Simulation summary

crystal & symmetry & case & functional & remark & result \\
\hline
TlCdCrCl6 & P312, no. 149 & Cd_{Cl}⁰ defect, 27-atom simulation cell & DFT (PBEsol) & - & M_tot per cell 10 μB; largest local magnetic moment (spin contribution) 3.309 μB \\
Cs5CuO2Te & P4/mmm & Cd substituting for Cu, 1 in 4 & PBE0 & doubtful & M_tot per cell 1 μB \\
2H-copper aluminum oxide & P63/mmc, no. 194 & P_{Cu} defect, 1 of 8 replaced & mTASK & doubtful: the moment doesn't fit the electron count, so bands are partly filled on this k-mesh & M_tot per cell 1 μB; largest local magnetic moment (spin contribution) 0.258 μB \\
breyite (calcium metasilicate) & - & Ag_{Ca} defect (site 1 of 3), 1 of 6 replaced & AM05 & - & M_tot per cell 0.999 μB; largest local magnetic moment (spin contribution) 0.467 μB \\
LiTlZnSe2 & P3m1, no. 156 & Sb_{Se} defect (next to 1 Li and 3 Zn), 1 of 12 replaced & DD-r²SCANH & doubtful & M_tot per cell 0.500 μB; largest local magnetic moment (spin contribution) 0.183 μB \\
RuFeP2 & Pmc21 & neutral N interstitial, 32-atom cell & HISS & - & M_tot per cell 4.923 μB; largest local magnetic moment (spin contribution) 1.771 μB \\
Cr2CoGaO6 & R3 & Cd substituting for Co, 1 in 4 & r²SCAN+rVV10 & doubtful: the cells may be in different spin or electronic states, so their differences needn't come from the stated change & M_tot per cell 29 μB; largest local magnetic moment (spin contribution) 2.475 μB \\
MgZn3S2Se2 & P3m1, no. 156 & Ag_{Zn} defect (site 4 of 6), 1 of 18 replaced & AM05 & doubtful & M_tot per cell 0.270 μB; largest local magnetic moment (spin contribution) 0.040 μB \\
In3Ga4P5As2 & Cm, no. 8 & Ga_{As}⁰ defect (next to 4 Ga), 42-atom simulation cell & DFT (r2SCAN) & doubtful: the moment doesn't fit the electron count, so bands are partly filled on this k-mesh & M_tot per cell 1.098 μB; largest local magnetic moment (spin contribution) 0.115 μB \\
6H-perovskite Ba3LaRu2O9 & - & Ru_{Ba}⁰ defect (9-fold site), 30-atom simulation cell & DFT (r2SCAN) & - & M_tot per cell 8 μB; largest local magnetic moment (spin contribution) 1.567 μB \\
Fr2ScInCl6 & Fm-3m & neutral Fr interstitial, 30-atom cell & DFT (PBEsol) & doubtful: the moment doesn't fit the electron count, so bands are partly filled on this k-mesh & M_tot per cell 0.557 μB; largest local magnetic moment (spin contribution) 0.148 μB \\
Nb2MoSi2 & P4/mbm, no. 127 & Cr_{Mo} defect, 1 of 6 replaced & vdW-DF & doubtful & M_tot per cell 1.824 μB \\
orthorhombic CuGeO3 & Pmma & Sb substituting for Ge, 12.5% Sb & rVV10 & not the ground state & M_tot per cell 7.07 μB; largest local magnetic moment (spin contribution) 0.621 μB \\
altaite (lead telluride) & - & vanadium on the lead site, 1 of 16 replaced & DFT (PBEsol) & - & M_tot per cell 2.977 μB; largest local magnetic moment (spin contribution) 2.600 μB \\
CaLaAgSe3 & Cmcm, no. 63 & Se_{Ag}⁰ defect, 36-atom simulation cell & DFT (PBEsol) & doubtful & M_tot per cell 0.129 μB; largest local magnetic moment (spin contribution) 0.027 μB \\
beta-yttrium disilicate & - & Cu_{Si} defect, 1 of 6 replaced & DFT (r2SCAN) & - & M_tot per cell 3 μB; largest local magnetic moment (spin contribution) 1.134 μB \\
TlHSnF6 & P1, no. 1 & Sb_{Sn} defect, 1 of 4 replaced & DFT (r2SCAN) & - & M_tot per cell 1 μB; largest local magnetic moment (spin contribution) 0.174 μB \\
NaCuMnSe2 & Cm, no. 8 & Ag_{Cu} defect, 1 of 6 replaced & DFT (r2SCAN) & - & M_tot per cell 0.000 μB; largest local magnetic moment (spin contribution) 4.312 μB \\
α-cristobalite silica & - & Zn_{Si} defect, 1 of 8 replaced & DFT (r2SCAN) & - & M_tot per cell 2 μB; largest local magnetic moment (spin contribution) 0.441 μB \\
Ba3Au2Zn2As4 & P-3m1, no. 164 & Vac_{As}⁰ defect (3-fold site), 33-atom simulation cell & AM05 & doubtful & M_tot per cell 0.329 μB; largest local magnetic moment (spin contribution) 0.053 μB \\
Ta2Nb3V2N7 & P3m1 & Cl substituting for N (site 4 of 7), 4.76% Cl & DFT (r2SCAN) & doubtful & M_tot per cell 0.196 μB; largest local magnetic moment (spin contribution) 0.061 μB \\
Ba2OTe & P4/nmm, no. 129 & P_{O} defect, 1 of 8 replaced & DFT (r2SCAN) & - & M_tot per cell 1 μB; largest local magnetic moment (spin contribution) 0.314 μB \\
Ba2BiNbO6 & R3 & neutral Ba vacancy (site 1 of 2), 30-atom cell & optB88-vdW & doubtful & M_tot per cell 0.317 μB; largest local magnetic moment (spin contribution) 0.043 μB \\
2H-barium nickelate & P63/mmc, no. 194 & Re_{Ni} defect, 1 of 6 replaced & DFT (r2SCAN) & - & M_tot per cell 3 μB; largest local magnetic moment (spin contribution) 1.172 μB \\